{"compound": "RbIrTeO6", "space_group": "P312", "method": "r2SCAN shifted to the HSE06 gap", "n_⊥c (λ = 589 nm)": 1.51, "real part of the refractive index for E ∥ c at 589 nm": 1.99}
{"compound": "tetragonal ScIn", "space_group": "P4/mmm, No. 123", "method": "DFT-r2SCAN", "cell volume per atom [Å³ per atom]": 22.3}